Q: What does DFT-PBEsol give for LuSc3Hf2C4 (#5)?
A: The theoretical band gap is 0.00 eV.